## CuF₆MgZn [P4₂nm, #102], (001) slab, top layer CuF₂, then MgF₂, from the bulk band edges
HSE06 results
ionization potential: 7.7 eV

## AgCl₃Rb₂ [Pnma, #62], (001) slab, top layer Rb, then Cl, from the bulk band edges
r2SCAN+rVV10 results
ionization potential: 5.4 eV